MgCu4Tl (F-43m)
functional: PET-OMat-S (machine-learned potential)
volume per atom: 15.1 Å³/atom

strontium hafnium lead oxide Sr4HfPbO8 (P2/m, No. 10), strained +2.25% in shear between [001] and [010]
functional: DFT (PBEsol)
frequency of the lowest Γ-point optical mode (negative values denote imaginary frequencies): 36.92 cm^-1
average ε_∞: 4.349
long-wavelength refractive index n_∞ averaged over polarisation directions: 2.085

ordered Ga0.8Al0.2Sb (Imm2, No. 44)
functional: r2SCAN-L
volume per atom: 29.1 Å³/atom

Cs2SCl4IBr (I4mm, No. 107)
functional: SOGGA
electron effective mass: 0.46 m₀